At the PBEsol level, a free-standing 2D crystal of Fe2S2Se (remark: not the ground state) shows an electronic density of states near the Fermi level (within about 0.2 eV) of 1.175 states/eV per atom, a DOS spin polarization near E_F of -0.10 % and a maximum spin magnetic moment on a single atom of 0.642 μB.
At the r2SCAN+SOC level, ScRuGa2 in Fm-3m shows an electronic density of states near the Fermi level (within about 0.2 eV) of 0.400 states/eV per atom and an avg. Fermi velocity v_F of 5.680 10⁵ m/s.
According to revPBE, PtFe5 in P-3m1 has an electronic density of states near the Fermi level (within about 0.2 eV) of 1.033 states/eV per atom, a DOS spin polarization near E_F of -43.10 % and a maximum spin magnetic moment on a single atom of 2.787 μB.
At the TPSS level, P in Cmce (+0.5% biaxial strain in the (010) plane) shows an electronic density of states near the Fermi level (within about 0.2 eV) of 0.035 states/eV per atom.
At the PBE level, orthorhombic MnPdCoFe in #47 shows an electronic density of states near the Fermi level (within about 0.2 eV) of 0.831 states/eV per atom, an avg. Fermi velocity v_F of 3.035 10⁵ m/s, a DOS spin polarization near E_F of -57.27 % and a maximum spin magnetic moment on a single atom of 3.455 μB.
At the RPBE level, ZnCo2Ge in Fm-3m (on the lattice of FeCo2Ge) shows an electronic density of states near the Fermi level (within about 0.2 eV) of 0.646 states/eV per atom, an avg. Fermi velocity v_F of 2.950 10⁵ m/s and a maximum spin magnetic moment on a single atom of 0.253 μB.
At the rev-vdW-DF2 level, Sb in Pm-3m (remark: doubtful) shows an electronic density of states near the Fermi level (within about 0.2 eV) of 0.502 states/eV per atom.
According to PBE, TiS in P63/mmc has an electronic density of states near the Fermi level (within about 0.2 eV) of 0.621 states/eV per atom.
According to PBEsol, orthorhombic Ni3Pt3Fe2 in #47 has an electronic density of states near the Fermi level (within about 0.2 eV) of 0.871 states/eV per atom, a DOS spin polarization near E_F of -58.45 % and a maximum spin magnetic moment on a single atom of 3.034 μB.
At the PBEsol level, hexagonal TaC2 in #191 (on the lattice of TaB2) shows an electronic density of states near the Fermi level (within about 0.2 eV) of 0.484 states/eV per atom and an avg. Fermi velocity v_F of 7.909 10⁵ m/s.
At the PBE level, trigonal SnGe5 in #156 (at 1.5 GPa) shows an electronic density of states near the Fermi level (within about 0.2 eV) of 0.055 states/eV per atom.
At the PBEsol level, orthorhombic NiPdPtMn in #47 (+1.8% shear strain between [001] and [100]) shows an electronic density of states near the Fermi level (within about 0.2 eV) of 0.955 states/eV per atom, an avg. Fermi velocity v_F of 3.159 10⁵ m/s, a DOS spin polarization near E_F of 7.86 %, a maximum spin magnetic moment on a single atom of 3.492 μB, an E_strained − E_unstrained of 1.618 meV atom⁻¹ and a shear stress of 2.165 GPa.